r2SCAN gives Zr6GeSb [P-4] a bulk elastic modulus of 113 GPa.
r2SCAN gives Mg2V4O9 [C2/c] a net magnetic moment μ of 0.4 Bohr magnetons per atom.
RPBE predicts that the Cu3Pd12SnS7(10-11) surface [R3m] (remark: relaxed again to a volume 9% larger than its try's) has a hydrogen adsorption energy calculated with the RPBE functional of -0.03 eV.
Measurements on Te (amorphous) find a formation enthalpy of 2.7 kcal/mol, or 0.117 eV/atom (298 K, amorphous precipitate). r²SCAN+rVV10 predicts that trigonal Te (no spin) has a ΔEf of 0.0 eV/atom.